Simulation summary

Zr3Al2O (P4132) was studied in r2SCAN, where its mean free path above which phonons carry half of the heat at 600 K (Boltzmann transport, r²SCAN) equals 31.1 nm and its relative weight of four-phonon processes in the scattering of heat-conducting phonons at 600 K (r2SCAN Boltzmann transport) equals 4.0 %.